DFT results

Compound & Case & Theory & Remark & Elastic constant C11 [GPa] & Elastic constant C22 [GPa] & Elastic constant C33 [GPa] & Elastic constant C23 [GPa] & Elastic constant C13 [GPa] & Elastic constant C12 [GPa] \\
\hline
polar orthorhombic (Pca21) HfO2 with Sr on 3.12% of the cation sites and compensating vacancies on 1.56% of the O sites & (111) film at -3% biaxial strain, one quasi-random Hf31SrO63 cell, single domain, axis 1 the long one and 3 along the polarization as counted from fluorite & r2SCAN+rVV10 & not checked against measurements & 450 & 403 & 378 & 133 & 144 & 187 \\
polar orthorhombic (Pca21) HfO2 with Pr on 12.5% of the cation sites and compensating vacancies on 3.12% of the O sites & stress-free, one quasi-random Hf28Pr4O62 cell, single domain, axis 1 the long one and 3 along the polarization as counted from fluorite & PBEsol & not checked against measurements; the polar phase is strongly distorted & 298 & 383 & 371 & 134 & 93 & 124 \\
polar orthorhombic (Pca21) Hf0.5Zr0.5O2 with N on 9.38% of the anion sites and compensating vacancies on 4.69% of the O sites & stress-free, one quasi-random Hf16Zr16O55N6 cell, single domain, axis 1 the long one and 3 along the polarization as counted from fluorite & r2SCAN+rVV10 & not checked against measurements; a more distorted form of the stress-free polar phase is lower & 375 & 418 & 397 & 143 & 122 & 153 \\
polar o-Hf$_{0.5}$Zr$_{0.5}$O$_2$ co-doped on the cation sublattice with La (6.25%) and Ta (6.25%) & (001) layer strained biaxially by -2%, random alloy modelled by a single Hf$_{14}$Zr$_{14}$La$_2$Ta$_2$O$_{64}$ SQS, no domain walls, long axis as 1 and polarization direction as 3, fluorite taken as the nonpolar reference & r2SCAN+rVV10 & not checked against measurements & 431 & 402 & 403 & 154 & 144 & 194 \\